First-principles data

r2SCAN meta-GGA predicts that Ga₂BaTe₄ [Cccm, No. 66] has a conduction-band effective mass of 0.27 m0.